Computed values

crystal & space group & case & theory & remark & result \\
\hline
Ru substituting for Ti at the coincidence interface of C54 TiSi2(001) with Ta-terminated WC-type TaN(0001) & - & one solute atom per 1.38 nm², matched at 7:19 surface cells, rotated by 4.2°, TaN strained by -1.2% and -1.8%, with a the shortest axis and c the longest & RPBE & the same calculation in r2SCAN missed its lab check; an idealized interface, with no sites tried inside the TaN; the conductor would break within itself first & ΔW_sep per solute atom (Rice-Wang), solute on the TiSi2 fracture surface, negative for embrittlement -0.22 eV \\
aqueous conversion of [RuO(SO4)(H2O)4] (octahedral, triplet, ligand bound by 1 sulfuryl O) to [RuO(SO4)(H2O)3] (octahedral, triplet, ligand bound by 2 sulfuryl O) & - & balanced by liquid water; ligand, in any protonation state: sulfate & r²SCAN-D4/SMD//B3LYP-D4 with no outer waters & not checked against measurements & standard Gibbs energy difference (products − reactants) at 25 °C 10.1 kJ mol⁻¹ \\
ordered inverse spinel Zn2SnO4 & P4122 & point defect Na_Zn, on the 4a site with 6 O neighbours at a mean 2.12 Å, with the pure elements as reservoirs & r²SCAN with HSE06 band edges & not checked against measurements & formation energy for E_F in the middle of the band gap 1.14 eV; preferred defect charge q with the electron chemical potential at mid-gap -1 e \\
bare Si(100)-p(2×2) with asymmetric dimers & - & reaction SiH2I2 → SiH2I* + I* (dissociative adsorption), 1.18 nm² cell & rev-vdW-DF2//r²SCAN+rVV10 & not checked against measurements & adsorption energy prior to reaction (negative values indicate binding) -0.88 eV; ΔE from reactants at infinite separation to product -2.93 eV \\
pristine (10-10)-oriented slab of wurtzite-phase ZnO & - & F atom (bonded to 3 Zn of the surface) of reacted MoF6 (split into F5MoO (with O from the slab, on Zn) and F (on Zn)), coverage 0.75 per nm² & HSE06 ΔSCF on r²SCAN+rVV10 geometries & not checked against measurements; other products may be lower & F 1s core-level shift (CLS) from the line of F bound to Mo in gas-phase MoF6 -2.96 eV \\
RhAl & Pm-3m & point defect K_Al, rich limits set by the pure elements or spontaneous vacancies, ignoring other compounds & r²SCAN & not checked against measurements & defect formation energy of dissolved K, Rh-rich chemical potentials, bulk K reference 3.58 eV; defect formation energy of dissolved K, Al-rich chemical potentials, bulk K reference 5.36 eV \\
bare In0.5Ga0.5As(110) slab & - & etch step (*AsH)(*Cl)GaCl2 → the surface without it + GaCl3(g) (GaCl3 leaving; once the site has reacted with 3 HCl), 1.46 nm² cell & RPBE//r²SCAN+rVV10 & not checked against measurements; the alloy is an ordered stand-in & ΔE for the reaction giving separated products 0.51 eV \\
surface reaction SiHCl3_ad → SiCl3_ad + H_ad on Si-terminated MoSi2(112) (tetragonal phase) in the presence of 8.1 coadsorbed Cl per nm² & - & 1.24 nm² cell & harmonic transition-state theory on r²SCAN+rVV10//rev-vdW-DF2 & the same calculation in rev-vdW-DF2 missed its lab check on clean surfaces' barriers; the surface itself rearranges; the layer has a lower arrangement that the search missed; the layer rearranges into a higher form than its reference, and a lower one may exist; may include a further rebuilding of the surface; may be too fast, as any rise to the separated fragments isn't counted & 200 °C forward rate constant, log10(k/s⁻¹) -13.6; 300 °C forward rate constant, log10(k/s⁻¹) -9.1; 400 °C forward rate constant, log10(k/s⁻¹) -6.0 \\
otherwise clean Ge(001)-2×1, strained by −1.5% in its plane & - & reaction BH2* → BH* + H* (decomposition of an adsorbed fragment; the group's H moves to a surface Ge atom that is three or more bonds from its site, and its B atom bonds to a surface Ge atom that is two bonds from its site) at the two atoms of one dimer (Ge-BH2 and Ge-H), 2.48 nm² cell & r²SCAN+rVV10 & not checked against measurements; a state with two lone dangling bonds may have a lower, spin-polarized form; the surface rearranged as it relaxed & net energy change on reaction, ΔE 0.37 eV \\
initially bare NbN(100), after replacing 7.7 N per nm² by 3 F each & - & 0.78 nm² cell & r²SCAN+rVV10 & a rebuilt layer, which a real surface needn't reach; r2SCAN+rVV10's magnetism here may be an artefact; the slab may be too thin & WF 5.91 eV; ΔΦ relative to the unmodified surface 2.73 eV \\
(0001) surface of AlN with three fluorine atoms for every four outermost aluminum atoms & - & surface Al atom (bonded to 3 N; 2.0 Å below the adsorbate-free surface's top heavy atom) beside intact adsorbed HNMe2, coverage 1.00 per nm² & HSE06 ΔSCF on r²SCAN+rVV10 geometries & its lab check passed, but had no case like this; the slab has an unscreened polarization field; the slab's own field lowers the top's lines by roughly 0.55 eV against the substrate's; a bond of the surface opens & Al 2p3/2 CLS relative to the substrate component 0.70 eV \\
non-polar orthorhombic (Pbcn) HfO2 with Y on 6.25% of the cation sites and compensating vacancies on 1.56% of the O sites, with the dopants filling adjacent cation planes in turn, normal to the polar phase's c axis & - & stress-free, Hf30Y2O63 cell & HSE06 on r²SCAN+rVV10 geometries & not checked against measurements & offset of the highest occupied level from that of the polar Pca2_1 phase, aligned at the anions -0.36 eV; conduction band minimum relative to that of the polar Pca21 phase (aligned at the anions) 0.07 eV \\